Simulation summary

| Crystal | Space group | System | Theory | Result |
|---|---|---|---|---|
| Rh6ScHf3Y2 | I4mm, no. 107 | - | r²SCAN | volume 18.1 Å³ per atom |
| InNa2BS4 | I-4, no. 82 | - | PBEsol | hole mass (harmonic mean over directions) 0.565 m_e |
| Ag5Cu3 | I4mm | -3% uniaxial strain along [100] | r²SCAN | calculated band gap 0.00 eV |
| InAu2Sb | P4/mmm, no. 123 | - | r²SCAN | density of states within about 0.2 eV of the Fermi level 0.367 states/eV per atom; mean Fermi velocity 10.93 10⁵ m/s |